Simulation summary

FeVN2 (P6_3/mmc, no. 194) | r2SCAN | rigidity modulus 172 GPa | Young's modulus of elasticity 403 GPa
GdMgAg2 (Fm-3m, no. 225) | r2SCAN | rigidity modulus 17 GPa | Young's modulus of elasticity 46 GPa
V3B (Pm-3n, no. 223) | r2SCAN | rigidity modulus 91 GPa | Young's modulus of elasticity 237 GPa
WIr (P4/mmm, no. 123) | PBE | rigidity modulus 195 GPa | Young's modulus of elasticity 491 GPa